| Compound | Space group | Method | Remark | Energy of formation [eV per atom] |
|---|---|---|---|---|
| Mn$_2$Ti$_3$GaS$_8$ | R$\bar{3}$m | MACE-MPA-0 (machine-learned potential) | not the ground state | -1.02 |